Calculated properties

With r2SCAN+rVV10, we obtain for RuCuSb6 in C2/m a ΔH_f of -0.1 eV atom⁻¹. Calculations on RbSmCdSe3 in Cmcm with r2SCAN+rVV10 yield an electron effective mass along [100] of 0.28 mₑ, a m_e*[001] of 0.34 mₑ and an electron effective mass along [010] of 0.40 mₑ.